Task: estimate the DFT (PBEsol) result for CsNaF2 (P4/mmm) (remark: doubtful: the cell and its end members may not have kept one structure).
Answer: ΔE_mix vs. Fm-3m CsF and Fm-3m NaF 222.4 meV/atom